Calculated properties

At the r2SCAN+rVV10 level, silver tin selenide (AgSn$_2$Se$_3$) (Immm) shows a magnetization M of 0.00 μ_B/atom.
According to r2SCAN+rVV10, HfH2S (P-3m1) has a shear modulus μ of 33 GPa and a Young's modulus of elasticity of 83 GPa.
At the r2SCAN level, manganese zirconium selenide (MnZr$_2$Se$_4$) (C2/m) shows a ΔH$_f$ of -1.39 eV/atom.
According to r2SCAN, calcium gallium nitride (Ca$_7$Ga$_3$N$_2$) (Cmmm) has a shear modulus μ of 35 GPa and a Young's modulus of elasticity of 86 GPa.
According to r2SCAN+rVV10, the (112) facet of zinc gold gallium sulfide (ZnAuGaS$_3$) (Cm) has an E$_{surf}$ of 0.48 J/m2.
At the r2SCAN+rVV10 level, intermetallic TiW$_7$(113) (P4/mmm) shows an E$_{surf}$ of 4.05 J/m2.
At the r2SCAN with the gap of HSE06, with independent particles level, Sr3SiO5 (I4/mcm) shows a film extinction coefficient at 193 nm of 0.05 and a film RI at 193 nm of 2.16.
At the r2SCAN level, orthorhombic V$_2$O$_5$ (Pmmn) shows a magnetization M of 0.00 μ_B/atom.
At the r2SCAN level, kappa-phase Zr$_9$Mo$_4$Co shows a product of bulk resistivity and electron mean free path of 26.4 10⁻¹⁶ Ω m², a resistivity times electron mean free path along the axis where the product is smallest of 23.7 10⁻¹⁶ Ω m², a ρλ figure of merit along the least favorable axis of 28.0 10⁻¹⁶ Ω m² and a spin polarization of the current (negative for minority spin) of 0.00 %.
According to r2SCAN+U with the gap of HSE06, with independent particles, CuCo2O4 (I41/amd) has a film extinction coefficient at 248 nm of 0.86 and a film RI at 248 nm of 3.27.
At the Boltzmann equation in the hybrid HSE06 level, CaGe4O9 (C2) shows an off-diagonal fraction κ$_{OD}$/κ$_L$ at 300 K from phonon Boltzmann transport at the HSE06 level of 8.73 %, a κ$_L$ anisotropy (max/min) at 300 K from the HSE06 phonon BTE of 2.47, a κ$_L$ along the lowest-κ direction at 300 K (HSE06, BTE) of 3.13 W/mK, a mean frequency-normalised phonon linewidth at 300 K from HSE06 Boltzmann transport of 1.87 % and an orientation-averaged phonon thermal conductivity at 300 K calculated with the HSE06 hybrid functional of 4.73 W/mK.
At the r2SCAN level, tetragonal TlInTe$_2$ shows a ΔH$_f$ of -0.49 eV/atom.